Computed values

[r2SCAN] YPt2Si (No. 63): occupation n_4d per Y atom = 2.2, occupied Y 4d band center relative to the Fermi level = -2.99 eV, occupation n_5d per Pt atom = 9.0, occupied Pt 5d band center relative to the Fermi level = -3.82 eV, occupation n_3p per Si atom = 2.9, occupied Si 3p band center relative to the Fermi level = -4.50 eV
[r2SCAN+U] SrLaTi2O6 (No. 7): occupation n_5d per La atom = 1.1, DOS-weighted average of E − E_VBM over occupied La 5d states = -5.57 eV, occupation n_4f per La atom = 0.2, DOS-weighted average of E − E_VBM over occupied La 4f states = -4.52 eV, occupation n_3d per Ti atom = 2.0, DOS-weighted average of E − E_VBM over occupied Ti 3d states = -4.98 eV
[r2SCAN] HfCrC (No. 189): occupation n_5d per Hf atom = 3.0, occupied Hf 5d band center relative to the Fermi level = -3.27 eV, occupation n_3d per Cr atom = 5.1, occupied Cr 3d band center relative to the Fermi level = -2.31 eV, occupation n_2p per C atom = 3.4, occupied C 2p band center relative to the Fermi level = -4.20 eV
[r2SCAN] Sr3Ni2As3 (No. 63): occupation n_3d per Ni atom = 9.1, occupied Ni 3d band center relative to the Fermi level = -1.31 eV, occupation n_4s per As atom = 1.7, occupied As 4s band center relative to the Fermi level = -10.79 eV, occupation n_4p per As atom = 4.3, occupied As 4p band center relative to the Fermi level = -2.83 eV
[r2SCAN+rVV10] Ba3Ta2O7 (No. 65): occupation n_5p per Ba atom = 5.9, occupied Ba 5p band center relative to the Fermi level = -14.80 eV, occupation n_5d per Ta atom = 2.6, occupied Ta 5d band center relative to the Fermi level = -6.42 eV, occupation n_2p per O atom = 5.0, occupied O 2p band center relative to the Fermi level = -6.11 eV
[r2SCAN+U] YPu2F11 (No. 72): occupation n_2p per F atom = 5.5, DOS-weighted average of E − E_VBM over occupied F 2p states = -2.60 eV
[r2SCAN+rVV10] K2CeYSe4 (No. 10): occupation n_4p per Se atom = 4.9, DOS-weighted average of E − E_VBM over occupied Se 4p states = -2.83 eV
[r2SCAN+U+rVV10] molybdenum pentafluoride (MoF5) (No. 15): occupation n_4d per Mo atom = 3.1, DOS-weighted average of E − E_VBM over occupied Mo 4d states = -5.15 eV, occupation n_2p per F atom = 5.4, DOS-weighted average of E − E_VBM over occupied F 2p states = -4.18 eV